Within HSE06, rhombohedral lanthanum gallium oxide [R$\bar{3}$c] (carriers: electrons) is found to have a min[E$_{CB2}$(k) − E$_{CB1}$(k)] for k near the CBM (HSE06, up to 5 eV) of 0.57 eV.